Calculated properties

- Ta2AuAl (P4mm), (110) surface, 6.0 Å film: r²SCAN average nearest-neighbor distance ⟨d_NN⟩ 2.711 angstrom, z_max − z_min of the slab's atomic positions 4.332 angstrom, minimum nearest-neighbour distance 2.642 angstrom
- CdHg2Zn2Se5 (Imm2), (100) surface, 4.2 Å film: HSE average nearest-neighbor distance ⟨d_NN⟩ 2.480 angstrom, z_max − z_min of the slab's atomic positions 2.796 angstrom, minimum nearest-neighbour distance 2.378 angstrom
- aluminum monoxycarbide (#122), (110) surface, 4.7 Å thick: HSE average nearest-neighbor distance ⟨d_NN⟩ 1.830 angstrom, z_max − z_min of the slab's atomic positions 3.481 angstrom, minimum nearest-neighbour distance 1.751 angstrom
- BaPtAuBi2 (#11), (010) surface, 9.8 Å thick: r²SCAN average nearest-neighbor distance ⟨d_NN⟩ 2.903 angstrom, z_max − z_min of the slab's atomic positions 8.123 angstrom, minimum nearest-neighbour distance 2.696 angstrom